DFT results

- bare TiN(100) against amorphous SiO₂ terminated by 4.1 OH per nm², initial uptake of HfCl4 after the inhibitor pyridine (100 Pa; a full layer wherever it stays), p_precursor = 10 Pa: transition-state theory on optB88-vdW//r2SCAN+rVV10 (no better than guessing on published processes) (remark: r2SCAN+rVV10 missed its lab check on sticking probabilities; first steps on ideal surfaces, not a film's selectivity; one patch of a glass that a learned potential made; the slab has a lower form; this approach missed its lab check on selectivity; uptake on TiN(100) is rough) log₁₀ of the uptake-rate ratio of TiN(100) to SiO₂ at 150 °C -21.7